With r²SCAN, we obtain for KAu4Sn6 in Fddd an interband ε2 (0.5 eV) of 92, an interband ε2 (0.75 eV) of 59, an interband ε2 (1 eV) of 39, an interband ε2 (1.25 eV) of 33, an interband ε2 (1.5 eV) of 31 and an interband ε2 (2 eV) of 23.
Calculations on Pb$_3$Bi$_2$O$_8$ in C2/m, no. 12 with r²SCAN yield an energy above hull of 100 meV/atom, a cohesive energy of 3.80 eV/atom, a density of 8.71 g/cm³ and a formation energy with spin-orbit coupling of -0.921 eV/atom.
With r²SCAN, we obtain for PbYbF5 in C2/c a mean Bader charge (Pb) of 1.65 e, a mean Bader charge (Yb) of 2.35 e and a mean Bader charge (F) of -0.80 e.
With HSE, we obtain for TiSn$_2$V$_2$S$_6$ in C2/m, no. 12 a calculated band gap of 0.00 eV.